Calculated properties

| formula | space group | case | functional | remark | result |
|---|---|---|---|---|---|
| t-phase (P42/nmc) ZrO2 with Al and Ga dopants on 3.12% and 3.12% of the cation sites and compensating vacancies on 1.56% of the O sublattice | - | stress-free, one quasi-random Zr30AlGaO63 cell | r²SCAN | the same calculation in r2SCAN+rVV10 missed its lab check | energy relative to the polar Pca21 phase -2.3 meV per formula unit |
| wz-AlN with a cation-site Ga concentration of 83.3% | - | stress-free, one quasi-random Ga40Al8N48 cell | r2SCAN+rVV10 | - | volume per cation site 22.30 Å³; c/a ratio 1.626; mean internal parameter u 0.3772 |
| bare Mo(110) against amorphous Si3N4 having 4.3 NH2 and 4.3 NH sites per nm² | - | initial uptake of Mo(CO)6 after the inhibitor benzenethiol (100 Pa; a layer with a one-molecule gap in each cell wherever it stays), precursor at 10 Pa | transition-state theory on r2SCAN+rVV10 (no better than guessing on published processes) | this method missed its lab check on sticking probabilities; first steps on ideal surfaces, not a film's selectivity; one patch of a glass that a learned potential made; the slab has a lower form; this approach missed its lab check on selectivity; uptake on Mo(110) may be too high | log10 of the uptake rate on Mo(110) over that on Si3N4 (150 °C) 11.8; log10 of the uptake rate on Mo(110) over that on Si3N4 (250 °C) 10.3; log10 of the uptake rate on Mo(110) over that on Si3N4 (350 °C) 9.3 |
| Al/Rh-terminated RhAl(110) with adsorbed AlCl3F | - | - | rev-vdW-DF2 | some starts fell apart, so it may be short-lived | net Bader charge on the adsorbate -0.76 e; work function change on adsorption (one adsorbate per 1.01 nm²) 0.37 eV; highest harmonic wavenumber of the adsorbate 623 cm-1 |
| wurtzite-type GaN with magnesium substituted on 4.17% and silicon on 4.17% of the cation sites | - | stress-free, one quasi-random Ga44Mg2Si2N48 cell, uniform polarization reversal through the layered hexagonal structure | GGA-PBEsol | the same calculation in r2SCAN+rVV10 missed its lab check; real films switch at far lower fields | intrinsic coercive field from the path's steepest slope (forward) 40.4 MV/cm; intrinsic coercive field from the path's steepest slope (backward) 40.9 MV/cm |
| gas-phase reaction CoCp2 + H2 → CoCpH + CpH | - | - | r2SCAN-D4//PBE0-D3(BJ) | not checked against measurements; a ground state's spin is unsure | reaction enthalpy at 298 K 198.5 kJ/mol |
| gas-phase reaction HfCl(NMe2)3 → Hf(NMe2)3 + Cl | - | - | a collision-limit estimate on r2SCAN-D4//PBE0-D3(BJ) | not checked against measurements | log10 of an upper bound on the high-pressure rate constant in s⁻¹ (200 °C) -42.7; log10 of an upper bound on the high-pressure rate constant in s⁻¹ (300 °C) -32.2; log10 of an upper bound on the high-pressure rate constant in s⁻¹ (400 °C) -24.9 |
| gas-phase dissociation SiH2(NMe3) → SiH2 + NMe3 | - | - | B2GP-PLYP-D3(BJ)//ωB97X-D3(BJ) | not checked against measurements | bond dissociation energy at 0 K 1.41 eV |
| zinc monoselenide | - | Ta replacing Zn | r2SCAN with HSE06 band edges | such peaks were too low in GaN | emission peak if radiative (electron capture at charge +2) 1.27 eV |
| gas-phase reaction NbEt5 → NbHEt4 + C2H4 | - | - | CCSD(T)//PBE0-D3(BJ) | not checked against measurements | reaction enthalpy at 298 K 99.9 kJ/mol |
| monoclinic zirconium(IV) oxide | P2_1/c, No. 14 | Au replacing Zr | HSE06 | spin-orbit coupling matters here, and is left out; less sure for a partly filled d or f shell; the host's gap may be too narrow | transition level above valence band (+1/-1) 1.37 eV; transition level below conduction band (+1/-1) 3.90 eV |
| the gas-phase dissociative electron attachment e⁻ + Se(NH2)2 → Se(NH2)⁻ + NH2 | - | - | CCSD(T)//ωB97X-D3(BJ) | not checked against measurements | thermochemical threshold energy at 0 K 0.92 eV |
| hexagonal Laves phase Be2W | - | r2SCAN structure | LAK + Boltzmann transport with a constant mean free path | the same calculation in r2SCAN missed its lab check; the mean Hall coefficient's sign depends on the scattering that is assumed | ordinary weak-field Hall coefficient at 295 K (negative if electron-like) (field along a) 5.59 ×10⁻¹⁰ m³/C; ordinary weak-field Hall coefficient at 295 K (negative if electron-like) (field along c) 6.18 ×10⁻¹⁰ m³/C; ordinary weak-field Hall coefficient at 295 K (negative if electron-like) (averaged over directions) 5.79 ×10⁻¹⁰ m³/C |
| interstitial H near the interface of SiO2 on Si0.75Ge0.25(001) strained to Si | - | 6.8 Å into the Si0.75Ge0.25 from interface 2, bonded to 1 Ge + 1 Si at charge +1, bonded to 1 Si at charge -1 | HSE06 | one site in one model | net spin moment (charge state 0) 1 μB; length of the H atom's shortest bond, to Si (charge state 0) 1.597 Å; intrinsic atomic orbital (IAO) charge of the H atom (charge state 0) -0.10 e; largest Hirshfeld spin of one atom, on Ge (charge state 0) 0.18 μB |
| clean Cu(111) | - | inhibitor layer of p-toluidine (bound by toluidine → C7H8N* + ½ H2), 1.48 nm² cell | rev-vdW-DF2//r2SCAN+rVV10 | r2SCAN+rVV10 missed its lab check on layers' densities and losses | reaction energy per added molecule (from 0 to 0.7 per nm²) -0.21 eV; reaction energy per added molecule (from 0.7 to 1.3 per nm²) -0.19 eV; reaction energy per added molecule (from 1.3 to 2 per nm²) -0.21 eV; reaction energy per added molecule (from 2 to 2.7 per nm²) -0.25 eV; reaction energy per added molecule (from 2.7 to 3.4 per nm²) -0.38 eV; reaction energy per added molecule (from 3.4 to 4 per nm²) -0.25 eV |
| clean W(110) | - | full inhibitor layer of 2,2,6,6-tetramethyl-3,5-heptanedione (enol) (bound by Hthd → C11H19O2* + ½ H2), 1.48 nm² cell, 1.3 molecules per nm² | r2SCAN+rVV10 | this form may be reached only by further steps | work function 3.40 eV |